Computed values

## indium monosulfide (InS) (Pnnm, No. 58), Fe_{S}, 1 in 16
AM05 results
net spin magnetisation per cell: 2 μB
maximum site-projected spin moment: 2.601 μB

## YAu8Al4 (P-1), neutral Y-on-Au antisite (next to 4 Al, 5 Au and 1 Y), 26-atom cell, from the pure elements
r2SCAN+SOC results
remark: doubtful: it includes the strain energy of another functional's geometry
formation energy: -1.69 eV

## KIrS2(11-20) surface (R-3m, No. 166), 7.4 Å film
r2SCAN+D3(BJ) results
γ_surf: 1.14 J/m2

## Ge3SiC4 (P-6m2), neutral Ge interstitial, 32-atom cell, from the pure elements
r2SCAN+D3(BJ) results
formation energy: 1.50 eV